Simulation summary

a single Cu adatom at an A step (with a square microfacet), with Ru in every second site of its edge, of Cu(111); DFT-PBEsol (remark: the added element's arrangement is assumed); energy change on moving from the terrace to the foot of the step: -0.959 eV